Calculated properties

LDA predicts that TiIr3O8 (space group P2/m) has an enthalpy of formation of -1.73 eV/atom.